DFT results

With PET-MAD, harmonic, on a structure that the potential relaxed and DFT didn't, we obtain for Rh2ZrS5 (Cmcm) a frequency of the softest zone-centre optic mode with a machine-learning interatomic potential (negative when imaginary) of 45 cm⁻¹, an ω_max(Γ) (MLIP, no LO-TO splitting) of 386 cm⁻¹, a lowest phonon frequency at cell-doubling wavevectors from a machine-learning potential (negative if imaginary) of 9 cm⁻¹, a most negative phonon frequency (MLIP, 0 if no imaginary modes) of 0 cm⁻¹, a maximum phonon frequency (machine-learning potential) of 387 cm⁻¹ and an average vibrational frequency calculated with a machine-learned force field of 227 cm⁻¹.
Calculations on Ta2MgO5 (Cmc21, no. 36) with PET-MAD, harmonic, on a structure that the potential relaxed and DFT didn't yield a frequency of the softest zone-centre optic mode with a machine-learning interatomic potential (negative when imaginary) of 53 cm⁻¹, an ω_max(Γ) (MLIP, no LO-TO splitting) of 839 cm⁻¹, a lowest phonon frequency at cell-doubling wavevectors from a machine-learning potential (negative if imaginary) of 32 cm⁻¹, a most negative phonon frequency (MLIP, 0 if no imaginary modes) of 0 cm⁻¹, a maximum phonon frequency (machine-learning potential) of 839 cm⁻¹ and an average vibrational frequency calculated with a machine-learned force field of 374 cm⁻¹.
With PET-MAD, harmonic, on a structure that the potential relaxed and DFT didn't, we obtain for Sc2LaGe3 (P-1, no. 2) a frequency of the softest zone-centre optic mode with a machine-learning interatomic potential (negative when imaginary) of 62 cm⁻¹, an ω_max(Γ) (MLIP, no LO-TO splitting) of 266 cm⁻¹, a lowest phonon frequency at cell-doubling wavevectors from a machine-learning potential (negative if imaginary) of 38 cm⁻¹, a most negative phonon frequency (MLIP, 0 if no imaginary modes) of 0 cm⁻¹, a maximum phonon frequency (machine-learning potential) of 266 cm⁻¹ and an average vibrational frequency calculated with a machine-learned force field of 147 cm⁻¹.
Calculations on LaGa2P3 (Amm2) with PET-MAD, harmonic, on a structure that the potential relaxed and DFT didn't yield a frequency of the softest zone-centre optic mode with a machine-learning interatomic potential (negative when imaginary) of 13 cm⁻¹, an ω_max(Γ) (MLIP, no LO-TO splitting) of 421 cm⁻¹, a lowest phonon frequency at cell-doubling wavevectors from a machine-learning potential (negative if imaginary) of 7 cm⁻¹, a most negative phonon frequency (MLIP, 0 if no imaginary modes) of 0 cm⁻¹, a maximum phonon frequency (machine-learning potential) of 421 cm⁻¹ and an average vibrational frequency calculated with a machine-learned force field of 213 cm⁻¹.
With PET-MAD, harmonic, on a structure that the potential relaxed and DFT didn't, we obtain for GaHF4 (P21/c, no. 14) a frequency of the softest zone-centre optic mode with a machine-learning interatomic potential (negative when imaginary) of 98 cm⁻¹, an ω_max(Γ) (MLIP, no LO-TO splitting) of 1516 cm⁻¹, a lowest phonon frequency at cell-doubling wavevectors from a machine-learning potential (negative if imaginary) of 34 cm⁻¹, a most negative phonon frequency (MLIP, 0 if no imaginary modes) of 0 cm⁻¹, a maximum phonon frequency (machine-learning potential) of 1895 cm⁻¹ and an average vibrational frequency calculated with a machine-learned force field of 465 cm⁻¹.
With PET-OMat, harmonic, on a structure that the potential relaxed and DFT didn't, we obtain for MoInN2 (C2/m, no. 12) a frequency of the softest zone-centre optic mode with a machine-learning interatomic potential (negative when imaginary) of 54 cm⁻¹, an ω_max(Γ) (MLIP, no LO-TO splitting) of 699 cm⁻¹, a lowest phonon frequency at cell-doubling wavevectors from a machine-learning potential (negative if imaginary) of 21 cm⁻¹, a most negative phonon frequency (MLIP, 0 if no imaginary modes) of 0 cm⁻¹, a maximum phonon frequency (machine-learning potential) of 742 cm⁻¹ and an average vibrational frequency calculated with a machine-learned force field of 309 cm⁻¹.
Calculations on Ta2Sc2N (C2/m, no. 12) with PET-OMat, harmonic, on a structure that the potential relaxed and DFT didn't yield a frequency of the softest zone-centre optic mode with a machine-learning interatomic potential (negative when imaginary) of 9 cm⁻¹, an ω_max(Γ) (MLIP, no LO-TO splitting) of 552 cm⁻¹, a lowest phonon frequency at cell-doubling wavevectors from a machine-learning potential (negative if imaginary) of -20 cm⁻¹, a most negative phonon frequency (MLIP, 0 if no imaginary modes) of -24 cm⁻¹ and a maximum phonon frequency (machine-learning potential) of 552 cm⁻¹.
With PET-MAD, harmonic, on a structure that the potential relaxed and DFT didn't, we obtain for Y2Ba3P4 (P21/m, no. 11) a frequency of the softest zone-centre optic mode with a machine-learning interatomic potential (negative when imaginary) of 13 cm⁻¹, an ω_max(Γ) (MLIP, no LO-TO splitting) of 332 cm⁻¹, a lowest phonon frequency at cell-doubling wavevectors from a machine-learning potential (negative if imaginary) of 7 cm⁻¹, a most negative phonon frequency (MLIP, 0 if no imaginary modes) of 0 cm⁻¹, a maximum phonon frequency (machine-learning potential) of 332 cm⁻¹ and an average vibrational frequency calculated with a machine-learned force field of 150 cm⁻¹.
Calculations on NbLi3O3 (Pmn21, no. 31) with PET-MAD, harmonic, on a structure that the potential relaxed and DFT didn't yield a frequency of the softest zone-centre optic mode with a machine-learning interatomic potential (negative when imaginary) of 25 cm⁻¹, an ω_max(Γ) (MLIP, no LO-TO splitting) of 731 cm⁻¹, a lowest phonon frequency at cell-doubling wavevectors from a machine-learning potential (negative if imaginary) of 10 cm⁻¹, a most negative phonon frequency (MLIP, 0 if no imaginary modes) of 0 cm⁻¹, a maximum phonon frequency (machine-learning potential) of 779 cm⁻¹ and an average vibrational frequency calculated with a machine-learned force field of 405 cm⁻¹.
With PET-OMat, harmonic, on a structure that the potential relaxed and DFT didn't, we obtain for RuZnY2O6 (P21/m, no. 11) a frequency of the softest zone-centre optic mode with a machine-learning interatomic potential (negative when imaginary) of 103 cm⁻¹, an ω_max(Γ) (MLIP, no LO-TO splitting) of 644 cm⁻¹, a lowest phonon frequency at cell-doubling wavevectors from a machine-learning potential (negative if imaginary) of 32 cm⁻¹, a most negative phonon frequency (MLIP, 0 if no imaginary modes) of 0 cm⁻¹, a maximum phonon frequency (machine-learning potential) of 667 cm⁻¹ and an average vibrational frequency calculated with a machine-learned force field of 320 cm⁻¹.
With PET-MAD, harmonic, on a structure that the potential relaxed and DFT didn't, we obtain for BiMo2O7 (P21/m) a frequency of the softest zone-centre optic mode with a machine-learning interatomic potential (negative when imaginary) of -2 cm⁻¹, an ω_max(Γ) (MLIP, no LO-TO splitting) of 832 cm⁻¹, a lowest phonon frequency at cell-doubling wavevectors from a machine-learning potential (negative if imaginary) of -32 cm⁻¹, a most negative phonon frequency (MLIP, 0 if no imaginary modes) of -32 cm⁻¹ and a maximum phonon frequency (machine-learning potential) of 906 cm⁻¹.
With PET-OMat, harmonic, on a structure that the potential relaxed and DFT didn't, we obtain for Sc2FeYO6 (Pc, no. 7) a frequency of the softest zone-centre optic mode with a machine-learning interatomic potential (negative when imaginary) of 45 cm⁻¹, an ω_max(Γ) (MLIP, no LO-TO splitting) of 676 cm⁻¹, a lowest phonon frequency at cell-doubling wavevectors from a machine-learning potential (negative if imaginary) of 22 cm⁻¹, a most negative phonon frequency (MLIP, 0 if no imaginary modes) of 0 cm⁻¹, a maximum phonon frequency (machine-learning potential) of 696 cm⁻¹ and an average vibrational frequency calculated with a machine-learned force field of 334 cm⁻¹.